Calculated properties

Formula & Symmetry & Theory & Incompressibility [GPa] \\
\hline
Ca5Au2Sb & I4/mcm & r2SCAN+rVV10 & 41 \\
Co23Rh24IrAs24 & Pm & r2SCAN & 199 \\
MnFeB & C2/m & r2SCAN & 181 \\
Ag2ZnIn2S5 & Cm & r2SCAN+rVV10 & 65 \\
ZrBe16Ge15As32 & P-4 & r2SCAN & 76 \\
Y5ZrN4 & C2/m & r2SCAN & 117 \\
TaNb2W8 & C2/m & r2SCAN & 280 \\
MgZnSi2P4 & I-4 & r2SCAN+rVV10 & 88 \\
W3Cr5 & Amm2 & PBEsol & 289 \\
CuMnCl3 & R-3 & PBEsol & 16 \\
ScPt2In7 & I4/mmm & r2SCAN & 87 \\
InAl2P3 & Cc & r2SCAN & 83 \\
NaTaN2 & R-3m & r2SCAN & 148 \\
Ba4Y2O7 & P2_1/c & r2SCAN & 69 \\
Ti3Ta2C4 & P-3m1 & r2SCAN & 260 \\
Mo2AlGe3 & P1 & r2SCAN & 178 \\